Simulation summary

La<sub>2</sub>Ir<sub>5</sub>Ge<sub>4</sub> [Fmmm, orthorhombic] was studied in DFT (r2SCAN), where its quadrupole coupling size (Ge) equals 44.0 MHz and its highest NQR line (Ge) equals 6.89 MHz.
Within r²SCAN+U, BaCaWF<sub>7</sub> [P2<sub>1</sub>/c, monoclinic] is found to have a net magnetic moment of 0.00 μB/atom.